Calculated properties

[r²SCAN] HfTa2Co3Zn6 (Cmm2), in the unit cell of HfTa2Rh3Zn6: computed band gap = 0.00 eV
[r²SCAN] Ca3Sc2O6 (I4/mmm): formation energy = -3.35 eV/atom